Calculated properties

compound, space group, case, functional, remark, result
gaseous BF(OH2)⁻, -, "doublet, in loosely held pieces, anion of: aquafluoroboron", ωB97X-D3(BJ), -, B–F interatomic distance 1.391 Å; B–O interatomic distance 1.261 Å
V3B4, "Immm, No. 71", "(111) single crystal, transport along [1-10], fully diffuse surface scattering (p = 0)", r²SCAN + a Boltzmann size-effect model, not checked against measurements; its bulk resistivity comes from a calculation that missed its lab check, "film resistivity ρ at t = 5 nm, T = 295 K 17.0 μΩ-cm; film resistivity ρ at t = 10 nm, T = 295 K 13.5 μΩ-cm; film resistivity ρ at t = 20 nm, T = 295 K 11.6 μΩ-cm"
AuCu3-type Pt3Y, -, -, r²SCAN + Boltzmann transport with electron-phonon scattering, this method missed its lab check, "ρph(295 K) 14.2 μΩ-cm; λ_mfp at 295 K, from ρλ/ρe-ph 7.66 nm"
clean Ru(0001) surface, -, "reaction Hf(OtBu)4 → Hf(OtBu)3* + OtBu* (Hf(OtBu)4 = tetrakis(tert-butoxo)hafnium) at a full inhibitor layer of 3-hexyne (bound by hexyne → C6H9* + ½ H2; 3.2 per nm²), slab cell with a surface area of 1.57 nm²", rev-vdW-DF2//r²SCAN+rVV10, "not checked against measurements; from a constrained structure, not a true saddle; the inhibitors move aside, over an unknown barrier", "TS energy relative to separated reactants 4.78 eV; activation barrier relative to the adsorbed state 5.63 eV; transition-state destabilization by the inhibitor (positive if raised), inhibited minus uninhibited surface at their respective best sites 6.44 eV"
individual Ir adatom on Cu(111) at +1.5% (tensile) in-plane biaxial strain, -, -, r²SCAN+rVV10, functionals disagree on its spin, "shortest distance to an Cu atom at the transition state of the lowest-barrier hop 2.36 Å; Δz from the clean surface's topmost atom, at the saddle point of the hop with the lowest activation energy 1.76 Å; q_Bader at the saddle point of the easiest hop -0.38 e; absolute Hirshfeld spin moment of the adatom at the saddle point of the easiest hop 1.31 Bohr magnetons"
surface reaction SiI3N(C(CH3)(NCH(CH3)2))(CH(CH3)2)(ads) → SiI2N(C(CH3)(NCH(CH3)2))(CH(CH3)2)(ads) + I(ads) on δ-Ni2Si(100) with Ni termination (lattice parameters b < a < c), -, -, r²SCAN+rVV10//rev-vdW-DF2, the same calculation in rev-vdW-DF2 missed its lab check; further bonds break past the saddle, transition-state energy relative to the gas-phase reactant -2.06 eV
ionizing collision of an electron with a free GeClBr2 molecule producing GeBr2 + Cl⁺ + 2e, -, -, PBE0-D3(BJ)//ωB97X-D3(BJ), not checked against measurements, 0 K thermochemical threshold energy 15.10 eV
Cu2O(100) with 5.6 bridging OH per nm² (a model of copper's native oxide), -, "MoCl5 adsorbed on a full inhibitor layer of (dimethylamino)trimethylsilane (bound by SiMe3(NMe2) + H* → SiC3H9* + C2H7N; 2.8 per nm²), 1.43 nm² cell", rev-vdW-DF2//r²SCAN+rVV10, "not checked against measurements; its electronic state is in doubt; the adsorbed precursor is ionized, so this holds only at about one per cell", "molecular adsorption energy, E(surface + molecule) − E(surface) − E(molecule) -0.78 eV"
VN, P-6m2, "Co migration by the vacancy mechanism, on V's site, paired with a vacancy of V", DFT (r2SCAN), this method missed its lab check, Q at fixed vacancy concentration 1.92 eV
reaction H2O* + O* → 2 OH* on Al-terminated γ-TiAl(110), -, -, rev-vdW-DF2, this method missed its lab check; the top lies below the separated reactants or products, ΔE‡ from the separately adsorbed reactants -0.07 eV
Ge (Fd-3m) with Te on 3.12% of the Ge sites (1.4×10²¹ cm⁻³), -, "periodic array of neutral dopants, at the undoped r2SCAN lattice, no spin-orbit coupling, conduction band edge taken at L", TASK on r²SCAN geometries, the same calculation in HSE06 missed its lab check; the band is ill-defined at some k-points; the sampled k-points may miss some valleys, "Fermi level position above the VBM 1.352 eV; increase in the optical gap ΔEg,opt 0.738 eV"
gas-phase dissociative electron attachment e⁻ + Hthd → (CH3)2CC(OH)CHC(O)C(CH3)3⁻ + CH3, -, "parent molecule: 2,2,6,6-tetramethyl-3,5-heptanedione (enol)", PBE0-D3(BJ)//ωB97X-D3(BJ), not checked against measurements, 0 K thermochemical threshold energy 1.19 eV
interstitial Mo in amorphous Ga2O3, -, "q = 0, average of the lowest-energy sites of the cells", HSE06 on r²SCAN geometries, not checked against measurements; a learned potential made the glass; charge or spin leaves the guest in some cells; an electronic state is unsure, dissolution energy with respect to a free Mo atom -3.66 eV
gaseous TiCl3(NCO)⁻, -, "doublet, anion of: trichloro(isocyanato)titanium", ωB97X-D3(BJ), -, ZPE correction 0.451 eV; lowest normal-mode frequency (harmonic) 18 cm⁻¹; maximum harmonic vibrational wavenumber 2321 cm⁻¹
gas-phase ion-pair formation e⁻ + Ir(NMe2)3 → Ir(NMe2)2⁺ + NMe2⁻ + e⁻, -, -, PBE0-D3(BJ)//ωB97X-D3(BJ), not checked against measurements; a ground state's spin is unsure, 0 K thermochemical threshold energy 9.52 eV
gaseous Pt(CO)2(NCMe), -, name: (acetonitrile)dicarbonylplatinum, ωB97M-V//ωB97X-D3(BJ), -, energy change of the cation on relaxation from the neutral geometry -1.10 eV